With r²SCAN, we obtain for Ag on Hf's site in monoclinic HfO2 in P21/c (in its lowest form at each charge) (remark: not checked against measurements) a transition level above valence band (-2/-3) of 2.37 eV, a pressure coefficient of the transition level's height above the valence band (-2/-3) of 37 meV/GPa and a pressure coefficient of the transition level's depth below the conduction band (-2/-3) of -31 meV/GPa.

Calculations on Na on Zr's site in HfZrO4 in P-1 (an ordered alloy) with HSE (remark: the host's gap may be too narrow) yield a transition level above valence band (+1/0) of 0.74 eV, a transition level below conduction band (+1/0) of 4.71 eV, a transition level above valence band (0/-1) of 1.52 eV, a transition level below conduction band (0/-1) of 3.93 eV, a transition level above valence band (-1/-3) of 1.63 eV and a transition level below conduction band (-1/-3) of 3.82 eV.

With HISS, we obtain for N_Si in beta-silicon nitride (net magnetization 0 μB (q = -1), 1 μB (q = -2)) (remark: this method missed its lab check) a transition level above valence band (-1/-2) of 3.37 eV and a transition level below conduction band (-1/-2) of 3.26 eV.

Calculations on B_O in α-quartz germanium dioxide in P3₁21 with DD-RSH-CAM (remark: the host's gap may be too wide) yield a transition level above valence band (+3/+1) of 4.73 eV, a transition level below conduction band (+3/+1) of 3.93 eV, a transition level above valence band (+1/-1) of 6.11 eV and a transition level below conduction band (+1/-1) of 2.55 eV.

With dielectric-dependent range-separated hybrid r²SCAN, we obtain for In_Sn in free-standing puckered monolayer SnSe (remark: one charge is never the lowest in HSE06 (negative U); such values missed their lab check) a transition level above valence band (+1/0) of 0.92 eV, a transition level below conduction band (+1/0) of 1.27 eV, a transition level relative to the vacuum level (+1/0) of -4.16 eV, a transition level above valence band (0/-1) of 0.90 eV, a transition level below conduction band (0/-1) of 1.29 eV and a transition level relative to the vacuum level (0/-1) of -4.18 eV.

With rev-vdW-DF2, we obtain for tin–nitrogen-vacancy complex, with tin on the boron sublattice, in a free-standing hexagonal BN monolayer (remark: such values missed their lab check) a transition level above valence band (+1/0) of -0.37 eV, a transition level relative to the vacuum level (+1/0) of -6.34 eV, a transition level above valence band (0/-1) of 3.78 eV and a transition level relative to the vacuum level (0/-1) of -2.19 eV.

With HSE, we obtain for the Zn_Si–Oᵢ complex in diamond cubic silicon (minimum-energy configuration at every charge state) (remark: the pair may not be bound) a transition level above valence band (-1/-2) of 0.97 eV, a pressure coefficient of the transition level's height above the valence band (-1/-2) of -2 meV/GPa and a pressure coefficient of the transition level's depth below the conduction band (-1/-2) of -15 meV/GPa.

With dielectric-dependent range-separated hybrid r²SCAN, we obtain for an adatom of H on free-standing pentagonal monolayer PdS₂ (remark: such values missed their lab check) a transition level above valence band (+1/0) of 1.14 eV, a transition level below conduction band (+1/0) of 1.62 eV, a transition level relative to the vacuum level (+1/0) of -5.39 eV, a transition level above valence band (0/-1) of 1.74 eV, a transition level below conduction band (0/-1) of 1.02 eV and a transition level relative to the vacuum level (0/-1) of -4.79 eV.

With DD-RSH-CAM, we obtain for Nᵢ in zinc-blende aluminum phosphide in F4̄3m (remark: a lower state may be missing; this method missed its lab check) a transition level above valence band (0/-1) of 1.75 eV and a transition level below conduction band (0/-1) of 0.74 eV.

Calculations on Gd_Mo in 2H-molybdenum disulfide in P6₃/mmc with DD-RSH-CAM (remark: not converged with the cell's size; the carriers may be the host's own; this method missed its lab check; 4f levels left out) yield a transition level above valence band (0/-1) of 0.10 eV, a transition level below conduction band (0/-1) of 1.37 eV, a transition level above valence band (-1/-2) of 0.85 eV and a transition level below conduction band (-1/-2) of 0.61 eV.

With HSE, we obtain for Zr substitutional at the Mo site of freestanding single-layer 2H-MoTe₂ (remark: a charge is only barely stable; such values missed their lab check) a transition level above valence band (+1/0) of 0.00 eV, a transition level below conduction band (+1/0) of 1.56 eV and a transition level relative to the vacuum level (+1/0) of -5.21 eV.

With G₀W₀@r²SCAN + r²SCAN relaxation energies, we obtain for interstitial B in wurtzite GaN in P63mc (remark: a lower state may be missing; a charge may not be stable; the host's gap may be too narrow; not converged with the cell's size; not checked against measurements) a transition level above valence band (0/-1) of 3.28 eV.